Task: estimate the DFT-LDA result for ordered Na0.5Li0.5Cl (P4/mmm).
Answer: isotropic shear modulus μ (Hill approximation) 22.07 GPa, aggregate Young's modulus Y (VRH) 55.04 GPa, enthalpy of mixing ΔH_mix from the Fm-3m end members LiCl and NaCl 40.69 meV atom⁻¹, Poisson's ratio ν_H in the Hill approximation 0.247, longitudinal sound velocity v_l (polycrystalline) 5.347 km s⁻¹ and aggregate shear-wave velocity V_S 3.099 km s⁻¹